Simulation summary

Sr2UAg2S5 [C2/m] | DFT-PBEsol | formation energy: -1.31 eV per atom
monoclinic ZnInSiN$_3$ [Cc] | PET-MAD-S 1.6 (machine-learned potential) | formation energy: -0.67 eV per atom
AgInSeTe [Cc] | DFT-HSE06 | formation energy: -0.48 eV per atom
triclinic Ag$_3$Zn$_4$Al$_4$ [P$\bar{1}$] | PET-OMAD-S (machine-learned potential) | formation energy: -0.04 eV per atom
cubic Zr$_4$Au$_4$Al$_3$Ga [P$\bar{4}$3m] | DFT-PBEsol | formation energy: -0.59 eV per atom
monoclinic ordered PbS$_{0.625}$Se$_{0.375}$ [Cm] | GAM (remark: doubtful: it includes the strain energy of another functional's geometry) | formation energy: -0.41 eV per atom
tetragonal Y$_2$AgSn [P4/mmm] | PET-MAD-S 1.6 (machine-learned potential) | formation energy: -0.59 eV per atom
orthorhombic Hf$_2$TiMoN$_2$ [Amm2] | DFT-PBEsol | formation energy: -1.17 eV per atom
trigonal Ba$_3$SrTaNbO$_9$ [P3m1] | DFT (LDA) (remark: doubtful: it includes the strain energy of another functional's geometry) | formation energy: -3.30 eV per atom
monoclinic La$_3$Sc$_3$As$_2$S [Cm] | DFT-PBEsol | formation energy: -1.09 eV per atom
Ba4AlInSn2As2 [Pm] | vdW-DF | formation energy: -0.89 eV per atom
monoclinic Hf$_2$ZrSn$_2$S$_{10}$ [Cm] | HSE06+D3(BJ) (remark: doubtful: it includes the strain energy of another functional's geometry) | formation energy: -1.32 eV per atom